Simulation summary

| Compound | Symmetry | Case | Theory | Remark | Result |
|---|---|---|---|---|---|
| 4H-SiC | P63mc | N on C's site next to a vacancy of C, in the lowest form on its migration path | r2SCAN meta-GGA | a rival form or path lies close; the pair may not be bound; not checked against measurements | relaxation volume (charge +2, Fermi level at the valence band top) -3.5 Å³; relaxation volume (charge +2, Fermi level at the conduction band bottom) -2.7 Å³ |
| substoichiometric polar Pca2_1 Hf0.5Zr0.5O2 with uncompensated oxygen vacancies occupying 1.56% of the O sublattice | - | stress-free, Hf16Zr16O63 SQS supercell, one configuration | HSE06 on r2SCAN+rVV10 geometries | not checked against measurements | theoretical band gap (counting any defect levels) 2.42 eV |
| Al(C2H5)2I* on Al-terminated θ-CuAl2(001) | - | - | optB88-vdW//rev-vdW-DF2 | the same calculation in rev-vdW-DF2 missed its lab check | adsorption energy (negative if bound) -1.64 eV; formation energy (against Al(s), CH4(g), HI(g) and H2(g)) -0.02 eV |
| IGZO (InGaZnO4) | P2/m, #10 | interstitial N (N(i)), row-ordered Ga/Zn, charge state +2, C1 symmetry | r2SCAN meta-GGA | further local modes may be missing | mean distance from N to 2 O neighbours (for the defect's N) 1.357 Å; net spin moment 1 μB |
| Mo | Im-3m | - | RPBE + Boltzmann transport | - | electron mean free path at 295 K, as ρλ over the phonon-limited resistivity 10.7 nm; current-weighted electron mean free path at 295 K 12.4 nm |
| non-crystalline Al2O3 with 7.2 surface OH groups per square nanometer | - | reaction Mo(CO)6 → Mo(CO)5* + CO at a full inhibitor layer of acetic acid (bound by AcOH + OH* → C2H3O2* + H2O; 5.4 per nm²), 1.11 nm² supercell, gas pressure 10 Pa | transition-state theory on HSE06-D3(BJ)//r2SCAN+rVV10 | not checked against measurements; a surface atom is drawn up, over an unknown barrier; an unconfirmed saddle; one patch of a glass that a learned potential made; the reference layer relaxed to a lower form; the slab has a lower form; with estimated vibrations | log10 of the rate constant of the reaction from the adsorbed state in s⁻¹ (250 °C) -14.5 |
| an extra F atom in amorphous Ta36Si14N50 | - | in one cell, at the highest saddle of the easiest endless path, with nearby atoms Si 1.88, Ta 2.07, Si 2.16 Å away | r2SCAN meta-GGA | a learned potential made the glass | Bader charge of F -0.85 e; rough partial volume of F 0.5 Å³; largest displacement of a host atom (one of N) 0.67 Å |
| La-substituted wurtzite AlN (8.33% cation-site substitution) | - | (0001)-oriented film at -2% biaxial strain, single Al44La4N48 special quasirandom structure, lowest unconstrained polarization-switching path found for 48 formula units | r2SCAN meta-GGA | not checked against measurements | switching barrier 53.4 meV per formula unit |
| Ru (0001), bare | - | full inhibitor layer of benzenethiol (bound by PhSH → C6H5* + S* + ½ H2), 1.57 nm² supercell, coverage of 1.9 molecules/nm² | rev-vdW-DF2//r2SCAN+rVV10 | r2SCAN+rVV10 missed its lab check on layers' densities and losses; the first product reacted further; this form may be reached only by further steps | mean reaction energy per molecule -4.41 eV; reaction energy of putting back the most weakly held molecule -4.13 eV |
| non-crystalline SiO2 with 4.1 surface OH groups per square nanometer | - | reaction O-[C8H11O2Si]* + HfCp(NMe2)3 → O-Hf(C5H5)(NMe2)2* + [C8H11O2Si]NMe2 (HfCp(NMe2)3 = (cyclopentadienyl)tris(dimethylamido)hafnium) at a full inhibitor layer of trimethoxy(phenyl)silane (bound by SiPh(OMe)3 + H* → SiC8H11O2* + CH4O; 2.1 per nm²), less one molecule per cell,, 1.45 nm² supercell | optB88-vdW//r2SCAN+rVV10 | not checked against measurements; one patch of a glass that a learned potential made; the reference layer relaxed to a lower form; the slab has a lower form | reaction energy (from the separated reactants to the adsorbed products) -0.34 eV; reaction energy (from the separated reactants to the separated products) 0.07 eV |
| gaseous Mo(iPrCp)2 | - | name: bis(isopropylcyclopentadienyl)molybdenum | binary-encounter-Bethe (BEB) theory on Hartree-Fock orbitals with an ωB97M-V threshold | not checked against measurements; Hartree-Fock's electronic state may differ from DFT's | electron-impact ionization rate coefficient (Maxwellian electrons, kT = 2 eV) 2.4e-15 m³/s; electron-impact ionization rate coefficient (Maxwellian electrons, kT = 3 eV) 1.3e-14 m³/s; electron-impact ionization rate coefficient (Maxwellian electrons, kT = 5 eV) 6.7e-14 m³/s; electron-impact ionization rate coefficient (Maxwellian electrons, kT = 10 eV) 3.1e-13 m³/s |
| amorphous Si3N4 with 4.3 NH2 and 4.3 NH per nm² | - | reaction N-H* + HfCl4 → N-HfCl3* + HCl at a full inhibitor layer of 2,2,6,6-tetramethyl-3,5-heptanedione (enol) (bound by Hthd + NH2* → C11H19O2* + NH3; 1.7 per nm²), less one molecule per cell,, 1.16 nm² cell, gas at 10 Pa | transition-state theory on ωB97M-V//r2SCAN+rVV10 | not checked against measurements; its edge-sharing tetrahedra may be unusually reactive; one patch of a glass that a learned potential made; the reference layer relaxed to a lower form; the slab has a lower form; with estimated vibrations | Arrhenius activation energy of the reaction from the adsorbed state (250 °C) 1.27 eV; log10 of the rate constant of the reaction from the adsorbed state in s⁻¹ (250 °C) 0.9; log10 of the reverse rate constant in s⁻¹ (250 °C) 10.7; Arrhenius activation energy of desorption of the gaseous product (250 °C) 0.35 eV; log10 of the rate constant of desorption of the gaseous product in s⁻¹ (250 °C) 12.4; log10 of the reaction probability per collision (250 °C) 0.0 |
| iridium monosilicide (IrSi) | Pnma, #62 | Si self-interstitial (Si(i)) | RPBE + transition-state theory with r2SCAN vibrations | the same calculation in r2SCAN missed its lab check on diffusion in compounds; the perfect crystal would probably distort at 0 K; the crystal distorts easily, so it may depend on the cell | log10 of the defect's own diffusion coefficient in cm²/s at 300 °C (along b) -7.3 |
| gas-phase dissociation ZrCp(NMe2)⁺ (rearranged) → Zr(NMe2)⁺ (rearranged) + Cp | - | - | ωB97M-V//ωB97X-D3(BJ) | not checked against measurements | dissociation energy at 0 K 4.94 eV |
| gaseous TiF2(NH2) | - | name: amidodifluorotitanium | CCSD(T)//ωB97X-D3(BJ) | not checked against measurements; a large triples correction | vertical ionization energy 8.28 eV |
| gas-phase dissociative ionization e⁻ + IrMe → Ir⁺ + CH3 + 2 e⁻ | - | - | CCSD(T)//ωB97X-D3(BJ) | not checked against measurements; a ground state's spin is unsure | thermochemical threshold energy at 0 K 11.54 eV |
| 2×1-reconstructed Si0.5Ge0.5(100) surface, one H per dimer atom | - | etch step (*Ge)2(*SiH)GeH + HCl(g) → (*Ge)2(*SiH)GeCl + H2(g) (HCl replacing H), 1.22 nm² surface cell | r2SCAN+rVV10 | not checked against measurements; one random arrangement of the alloy | adsorption energy before reaction (negative if bound) -0.20 eV; reaction energy (from the separated reactants to the separated products) -0.70 eV; reaction energy (from the separated reactants to the adsorbed products, before desorption) -0.74 eV; desorption energy of the gaseous product 0.04 eV |
| SnF2⁻ formation by electron attachment to gas-phase SnOF2 with loss of a neutral oxygen atom | - | - | r2SCAN-D4//ωB97X-D3(BJ) | not checked against measurements | thermochemical threshold energy at 0 K 0.93 eV |
| bare Cu(111) facet | - | reaction RuO4 → RuO3* + O* (dissociative adsorption), 0.88 nm² surface cell | r2SCAN+rVV10 | - | zero-point correction to the adsorption energy before reaction -0.02 eV |
| gaseous RuCl2Br2 | - | name: dibromodichlororuthenium | ωB97M-V without VV10//ωB97X-D3(BJ) | - | dipole moment 0.26 D |
| m-hafnium oxide | - | complex of a Zr dopant on a Hf site and a vacant O site (Zr(Hf)–Va(O)), O site in a shell of 4 Hf, mean radius 2.20 Å, charge states -1 and -2 with net moments of 1 μB and 0 μB respectively | r2SCAN meta-GGA | the spin is unsure; one charge would lose its carrier to a band | mass-weighted displacement ΔQ between the charge states (-1/-2) 1.65 amu^½ Å; largest displacement of an atom between the charge states (-1/-2) 0.07 Å |
| aluminum nitride (AlN) | P6_3mc, #186 | recoiling N atom, WZ, 4 bonds to Al, 192-atom cell, 0 K, knock-on ≈3° off [0001], 69° from head-on with a bonded atom, impact parameter b = 0.2 Å to Al 3.1 Å ahead, E_PKA = 74 eV, single run | r2SCAN molecular dynamics | - | distance of the struck atom from its site (at 292.02 fs) 3.70 Å; distance of the struck atom from its site (at 438.84 fs) 3.65 Å; distance of the struck atom from its site (at 657.18 fs) 3.54 Å |
| cubic Y2O3 | Ia-3 | vacancy of Y, charge -2, spin 1/2, on the Y site with 6 O at a mean 2.28 Å, about C1 symmetry, nucleus: Y with 6 O at 2.23 to 2.32 Å, 2.3 Å from the atom with the most spin | DD-PBE0 on HSE06 geometries | this charge is never the stable one; the isotropic part lacks core polarization | isotropic ⁸⁹Y hyperfine coupling a 6.55 MHz; axial ⁸⁹Y hyperfine coupling b (A∥ = a + 2b) -0.42 MHz |
| silicon (100) surface in the 2×1 reconstruction with one chlorine atom at each end of every dimer | - | etch step (*Si)2(*SiCl)Si• + CF4(g) → (*Si)2(*SiCl)SiF + CF3(g) (the dangling bond taking F from CF4), 1.18 nm² surface cell | transition-state theory on r2SCAN+rVV10 | this method missed its lab check on barriers; semilocal DFT tends to lower or remove radicals' barriers | log10 of the rate of crossing the barrier in s⁻¹ (from the gas at 1 Torr, per free site, 25 °C) -13.1; log10 of the rate of crossing the barrier in s⁻¹ (from the gas at 1 Torr, per free site, 250 °C) -5.9; log10 of the rate of crossing the barrier in s⁻¹ (from the gas at 1 Torr, per free site, 600 °C) -1.9; log10 of the rate constant of crossing the barrier in s⁻¹ (from the adsorbed state, 25 °C) -5.5; log10 of the rate constant of crossing the barrier in s⁻¹ (from the adsorbed state, 250 °C) 2.5 |